At the GGA-PBEsol level, Ti3Nb3Pt2 (space group R32) shows an optical reflectance for 589 nm light of 70.92 %, a real refractive index (589 nm) of 3.118, an imaginary refractive index (589 nm) of 5.092, a real refractive index (193 nm) of 1.228 and an imaginary refractive index (193 nm) of 2.617.